Computed values

| Crystal | Theory | Remark | Result |
|---|---|---|---|
| Fm-3m RbBr(100) on Pbam Pb3O4(100) | r2SCAN+rVV10 | - | work of separation 0.32 J/m²; shortest distance across 2.92 Å; interface dipole -0.84 eV |
| Cmcm ZrSi(010) on Amm2 BaTiO3(100) | r2SCAN+rVV10 with HSE06 band edges | this method failed a lab check: a barrier's change between two metals on one substrate | electron barrier 0.34 eV; hole barrier 3.18 eV |
| R-3c LaCuO3(10-14) on P42/mnm IrO2(100) | r2SCAN+rVV10 | - | work of separation 3.23 J/m²; shortest distance across 1.89 Å; contact potential -0.28 eV |
| InGaSb2(001) [zincblende (100)]/cubic CdSe(100) interface, lattice match 3 | r2SCAN+rVV10 | not checked against measurements | valence offset (film less substrate) 1.19 eV; conduction offset (film less substrate) 0.13 eV |
| In0.0625Ga0.9375As0.5P0.5/GaAs, pseudomorphic on GaAs(001) | HSE06 + spin-orbit coupling | - | electron barrier from the first layer into the second -0.196 eV; hole barrier from the first layer into the second -0.162 eV; theoretical first layer's gap 1.662 eV; theoretical second layer's gap 1.304 eV |
| Al3Sc(111)/TaSi2(0001) interface | r2SCAN+rVV10 | - | work of separation 3.37 J/m²; work of adhesion (at most twice the metal's surface energy) 3.00 J/m²; contact angle 0 degrees; spacing 2.20 Å |
| cubic CdS(100)/CdSnP2(100) interface, lattice match 2 | r2SCAN+rVV10 with dielectric-dependent hybrid r2SCAN band edges | not checked against measurements | valence offset (film less substrate) -0.95 eV; conduction offset (film less substrate) 0.37 eV |
| AlP/Al0.5Ga0.5As0.25P0.75 on GaP(001) | HSE06 + spin-orbit coupling | - | electron barrier from the first layer into the second 0.304 eV; hole barrier from the first layer into the second -0.525 eV; theoretical first layer's gap 2.204 eV; theoretical second layer's gap 1.983 eV |
| P21 HfZrO4(001) [ferroelectric hafnia (100)] on Pbcn BiVO4(010) | r2SCAN+rVV10 | - | work of separation 1.96 J/m²; shortest distance across 2.29 Å; interface dipole 0.43 eV |
| film of Sc2C(01-11) on WSi2(001) | r2SCAN+rVV10 | - | work of separation 3.71 J/m²; shortest distance across 1.81 Å; contact potential -1.42 eV |
| Sb(0001)/CoSi2(110) interface | r2SCAN+rVV10 | - | work of separation 1.28 J/m²; contact angle 0 degrees; spacing 2.17 Å |
| TiSi2 on Si(111), with segregated W | r2SCAN with HSE06 band edges | this method failed its lab check | electron barrier 0.48 eV; hole barrier 0.63 eV |